Within PBEsol, SiGe5 in P21 is found to have a formation energy of 0.1 eV per atom.

Within PET-MAD-S 1.6 (machine-learned potential), GeZnSSe in Pmm2 is found to have a formation energy of -0.4 eV per atom.

Within PBEsol, AlScLa2O6 in P4/mmm, #123 (remark: doubtful: it includes the strain energy of another functional's geometry) is found to have a formation energy of -3.4 eV per atom.

Within PET-OMat-S+D3(BJ) (machine-learned potential), ordered Ta0.5Nb0.5Sb in P1, #1 (P1-type ordering) is found to have a formation energy of -0.1 eV per atom.